Simulation summary

| Compound | Case | Theory | Remark | Ga-Cl distance at the transition state (a bond that the reaction forms) [Å] | As-H distance at the transition state (a bond that the reaction forms) [Å] | Chlorine–hydrogen separation in the transition state for the bond that breaks [angstrom] | Arsenic–gallium separation in the transition state for the bond that breaks [angstrom] | Arsenic–indium separation in the transition state for the bond that breaks [angstrom] | Lower bound on the imaginary frequency of the transition state [1/cm] |
|---|---|---|---|---|---|---|---|---|---|
| unpassivated In0.5Ga0.5As(110) surface | etch step *Ga + *AsH2 + HCl(g) → *Ga-Cl + AsH3(g) (HCl turning AsH2 into AsH3, with its Cl going to Ga; once the site has reacted with 2 HCl), 1.46 nm² cell | r2SCAN+rVV10 | the alloy is an ordered stand-in | 2.38 | 1.71 | 1.69 | 3.07 | 2.82 | 226 |